Within ωB97X-D3(BJ), gaseous 1,4-C6H4F2⁺ (doublet, cation of: 1,4-difluorobenzene) is found to have a Hirshfeld charge q(F) per atom of 0.04 e, a Hirshfeld charge on each C atom that bears no H of 0.19 e, a Hirshfeld charge on each CH group of 0.13 e, a Hirshfeld ρ_s per F atom of 0.10, a Hirshfeld spin population on each C atom that bears no H of 0.27 and a net spin population on each CH unit in the Hirshfeld (stockholder) scheme of 0.07. a 4-atom Au cluster on W(110) (unreacted with the surface) was studied in PBEsol (remark: the same calculation in r2SCAN+rVV10 missed its lab check; a larger cell may hold a lower, longer shape), where its energy of the heaped or upright form less the flat-lying form equals 0.74 eV. Within r2SCAN+rVV10, initially bare wurtzite ZnO(10-10), after adsorbing 6.0 HF per nm² (1.34 nm² cell) (remark: a rebuilt layer, which a real surface needn't reach) is found to have a vacuum potential energy step change from the unmodified surface, relative to the deep-slab potential of 0.83 eV. Tetrakis(dimethylamido)hafnium adsorbed on a full inhibitor layer of butanoic acid (bound by nPrCOOH → C4H7O2* + ½ H2; 6.3 per nm²), less one molecule per cell, on Ru (0001), bare (surface cell area 1.57 nm²) was studied in rev-vdW-DF2//r2SCAN+rVV10 (remark: not checked against measurements), where its adsorption energy for molecular (undissociated) adsorption, negative if favourable equals -0.49 eV. Within LAK on r2SCAN geometries, a Zn atom (bonded to 4 O; 3.48 Å from the defect) at an O vacancy holding one H (charge +1; as H on metal; the missing O was bonded to 2 In and 2 Zn; nearest metals Zn at 1.9 Å, In at 2.1 Å, In at 2.3 Å, Zn at 2.9 Å and Zn at 3.5 Å) in a-In-Zn-O (cation ratio In:Zn = 1:2) (remark: such values missed their lab check; a learned potential made the glass) is found to have a QCC C_Q for Zn-67 of -11.8 MHz. thermal ALD of molybdenum films on Mo(110) from Mo(CO)6, with NH3 as the second reactant (doses: 10 Pa for 2 s then 100 Pa for 10 s, with 5 s purges) was studied in a mean-field microkinetic model on optB88-vdW//rev-vdW-DF2 (worse than guessing on published processes) (remark: this model missed its lab check; the model has no sink for the precursor's carbon, so any that stays limits growth; saturation is unsure, as dense layers rebuild the surface; unlimited, CVD-like growth from an endless supply of gas, with solid C favoured), where its net growth per cycle (GPC) of Mo at 200 °C equals 380 atoms/nm² and its net growth per cycle (GPC) of Mo at 400 °C equals 30000 atoms/nm². Zn on Ga's site in zinc-blende GaAs (F-43m) (charge -1, atom: Ga with 4 As at 2.43 to 2.47 Å, 4.0 Å from the defect) was studied in PBEsol ΔSCF on r2SCAN geometries (remark: such values missed their lab check, which had only other elements; one k-point can split like atoms by about 0.3 eV), where its change in gallium 2p binding energy from its perfect-crystal value equals -0.26 eV. The band of the antisymmetric Si-H stretch of SiH3 bonded to Si (2 modes per cell) at the reacting site after the step Si2H6(g) → Si2H5* + H* (at the two atoms of one dimer (bare Si and bare Si)) on otherwise H-terminated Si(001)-2×1 (2.4 nm² surface cell) was studied in r2SCAN+rVV10 (remark: not checked against measurements; this method's intensities are noisy on Si and Ge, and weak ones by twofold or more; the product may have lower forms), where its absolute IR intensity A per cell (E-field perpendicular to the surface) equals 72 km/mol.